Relaxed structures from a DFT study of the reaction Al(C2H5)3* → Al(C2H5)2* + C2H5* on Al/Rh-terminated RhAl(110) precovered with 3.0 PF3 per nm²

They can include metastable forms and reference structures, such as a clean host or a free molecule. Learned potentials proposed many of the starting structures, and made any amorphous part.

A slab (Al32F9P3Rh32), relaxed in rev-vdW-DF2 with the first 32 atoms held:
76
Lattice="10.3569 0 0 -3.4523 9.7646 0 0 0 25" pbc="T T F"
Rh 0.863 1.221 6
Al 3.452 1.221 6
Rh 6.042 1.221 6
Al 8.631 1.221 6
Al 0 3.662 6
Rh 2.589 3.662 6
Al 5.178 3.662 6
Rh 7.768 3.662 6
Rh -0.863 6.103 6
Al 1.726 6.103 6
Rh 4.315 6.103 6
Al 6.905 6.103 6
Al -1.726 8.544 6
Rh 0.863 8.544 6
Al 3.452 8.544 6
Rh 6.042 8.544 6
Al 0 0 8.114
Rh 2.589 0 8.114
Al 5.178 0 8.114
Rh 7.768 0 8.114
Rh -0.863 2.441 8.114
Al 1.726 2.441 8.114
Rh 4.315 2.441 8.114
Al 6.905 2.441 8.114
Al -1.726 4.882 8.114
Rh 0.863 4.882 8.114
Al 3.452 4.882 8.114
Rh 6.042 4.882 8.114
Rh -2.589 7.324 8.114
Al 0 7.324 8.114
Rh 2.589 7.324 8.114
Al 5.179 7.324 8.114
Rh 0.908 1.19 10.21
Al 3.466 1.233 10.243
Rh 6.044 1.224 10.175
Al 8.638 1.221 10.234
Al -0.004 3.658 10.232
Rh 2.589 3.66 10.175
Al 5.181 3.663 10.235
Rh 7.765 3.662 10.172
Rh -0.906 6.129 10.213
Al 1.708 6.096 10.246
Rh 4.269 6.133 10.208
Al 6.889 6.085 10.241
Rh 0.863 8.545 10.248
Rh 6.084 8.517 10.213
Al 3.461 8.562 10.245
Al -1.723 8.545 10.283
Rh 7.783 0.014 12.239
Rh 4.327 2.447 12.241
Rh 9.493 2.432 12.234
Rh 0.854 4.885 12.238
Rh 6.025 4.876 12.23
Al 5.156 7.335 12.333
Al 5.233 0.038 12.359
Al 10.338 0.035 12.43
Al 1.685 2.486 12.377
Al 3.452 4.844 12.39
Al 8.645 4.813 12.388
Al -0.016 7.302 12.382
Rh 2.623 0.037 12.47
Al 6.921 2.452 12.474
Rh 2.574 7.328 12.461
Rh 7.738 7.282 12.479
P 2.755 0.429 14.623
P 7.499 6.952 14.635
P 2.684 7.196 14.638
F 3.151 1.859 15.184
F 7.075 5.542 15.216
F 3.734 6.213 15.309
F 6.449 7.813 15.448
F 1.461 0.245 15.515
F 1.429 6.724 15.471
F 3.046 8.472 15.491
F 0.298 9.365 15.529
F -1.617 7.172 15.591
